We ran r2SCAN+rVV10+SOC on Co on Pt's site in free-standing monolayer 1T-PtS2 (remark: such values missed their lab check) and found that its E(+1/0) - E$_{VBM}$ is -0.39 eV, its donor ionization energy (+1/0) is 2.41 eV, its (+1/0) charge transition level relative to the vacuum level is -6.99 eV, its acceptor ionization energy (0/−1) is 0.88 eV, its E$_{CBM}$ - E(0/−1) is 1.14 eV and its (0/-1) charge transition level relative to the vacuum level is -5.72 eV.
When a Zn atom (bonded to 4 O; 3.90 Å from the defect) at an O vacancy holding one H (charge -1; as H on metal; the missing O was bonded to 1 Ga and 3 Zn; nearest metals Ga at 1.6 Å, Zn at 1.6 Å, Ga at 2.0 Å, Ga at 3.2 Å and Ga at 3.3 Å) in amorphous InGaZnO_x (In/Ga/Zn molar ratio 1/3/2) is calculated with LAK on r2SCAN geometries (remark: such values missed their lab check; a learned potential made the glass; it may ionize in a larger cell; metals trap two of the electrons, and in HSE06 such forms are almost never as stable as charge +1), the ⁶⁷Zn C_Q is 24.9 MHz.